Computed values

At the DFT (r2SCAN) level, I1 P1 Sr2 (R-3m, rhombohedral) shows a calculated density of 3.97 g/cm^3, a signed distance to the hull of all other phases (positive above) of -78 meV atom⁻¹ and a cohesive energy of 3.74 eV/atom. According to DFT (r2SCAN), As8 Mn1 Te1 (Cmc2_1, orthorhombic) has a calculated density of 5.08 g/cm^3 and a cohesive energy of 2.94 eV/atom. At the DFT (r2SCAN) level, Cu1 Ge1 Y1 (P6_3/mmc, hexagonal) (without spin polarization) shows a calculated density of 6.51 g/cm^3, a cohesive energy of 4.73 eV/atom and a DOS(E_F) of 0.31 per eV per atom. At the r2SCAN+rVV10 level, Mn2Fe6O11 (P2) shows a calculated density of 5.26 g/cm^3, a signed distance to the hull of all other phases (positive above) of 93 meV atom⁻¹ and a cohesive energy of 5.28 eV/atom. At the DFT (r2SCAN) level, Co2 Pt2 Rh1 (P4_12_12, tetragonal) shows a calculated density of 15.07 g/cm^3, a cohesive energy of 5.34 eV/atom and a DOS(E_F) of 0.714 per eV per atom. According to r2SCAN+rVV10, Cd1 O6 Te1 Ti1 (P312, trigonal) has a calculated density of 5.82 g/cm^3, a signed distance to the hull of all other phases (positive above) of -14 meV atom⁻¹ and a cohesive energy of 4.84 eV/atom. At the DFT (r2SCAN) level, Na1 O6 Te1 V1 (R3, rhombohedral) shows a calculated density of 4.87 g/cm^3, a signed distance to the hull of all other phases (positive above) of 134 meV atom⁻¹ and a cohesive energy of 4.46 eV/atom. According to r2SCAN+rVV10, IrSBr (Pmmn) has a calculated density of 7.67 g/cm^3, a signed distance to the hull of all other phases (positive above) of 25 meV atom⁻¹ and a cohesive energy of 4.49 eV/atom.